* clean β-Ga2O3(010), ordered monolayer of the alcohol C10H5F17O (R-OH → RO* + H*, R = 1H,1H,2H,2H-perfluorodecyl, H* on a surface anion), 2.91 molecules/nm², 2 per cell: optB88-vdW on rev-vdW-DF2 geometries (remark: this kind of calculation missed its lab check; such changes were mostly too negative) change in work function after coating, taken as the vacuum-level step with band bending neglected -0.17 eV